DFT results

optB88-vdW run on WTiC [R3m] finished: D(E) averaged from about 0.2 eV below to about 0.2 eV above EF = 0.717 states/eV per atom, Fermi-surface average of vF = 2.619 10⁵ m/s
PET-OMat-S+D3(BJ) (machine-learned potential) run on CsLiClBr [No. 160] finished: ΔHf = -1.92 eV per atom
LDA (VWN) run on NbFe6Ge6 [No. 191] finished: computed E_gap = 0.00 eV
PBE+D3(BJ) run on SbVCl4I4 [No. 47], +3% shear strain between [100] and [001] finished: total magnetic moment per atom = 0.09 Bohr magnetons per atom
GGA-PBEsol run on ZrPdNi2Si4 [Pm], +3% biaxial strain in the (001) plane finished: longest Zr bond length in the first coordination shell = 3.272 Å, (001) out-of-plane strain = -5.073 %
GGA-PBE run on TiTaGe2Si2 [No. 22] finished: mean atomic volume = 15.5 Å³/atom
PBE+D3(BJ) run on ordered WS0.5Se1.5 [No. 187], -3% uniaxial strain along [11-20], other dimensions held finished: computed E_gap = 0.53 eV
PET-OMat-S+D3(BJ) (machine-learned potential) run on MoSSe [No. 187], -2.25% biaxial strain in the (0001) plane finished: mean atomic volume = 17.9 Å³/atom
GGA-PBE run on PbTi2SnO6 [No. 123], at 6 GPa finished: mean atomic volume = 12.1 Å³/atom
PET-OMat-S (machine-learned potential) run on Mo2GaC MAX phase [No. 194] finished: mean atomic volume = 13.5 Å³/atom
rev-vdW-DF2 run on PtPdSe2S2 [P21], +1.5% uniaxial strain along [100] finished: mean atomic volume = 21.0 Å³/atom
PBE+U run on BaMn6CoO12 [R-3] finished: unit-cell parameter a = 10.73 Å, lattice constant c = 6.480 Å
HSE run on tin dioxide [No. 152] finished: computed minimum direct band gap = 3.351 eV; vs lab value: SnO2 (P42/mnm): band gap 3.5 eV (n-type electrode)
GGA-PBEsol run on HfSn2SiO8 [No. 47], -1% biaxial strain in the (001) plane finished: directionally averaged hole effective mass (harmonic mean) = 2.012 m0, strain energy per atom = 4.681 meV atom⁻¹, half-trace of the in-plane stress tensor (compression negative) = -6.376 GPa
GGA-PBE run on perovskite Ti3AlC, at 6 GPa finished: mean atomic volume = 14.1 Å³/atom
SevenNet-0 (machine-learned potential) run on Bi2RuAlO6 [No. 123] (remark: without LO-TO splitting) finished: top zone-centre optical mode = 664 1/cm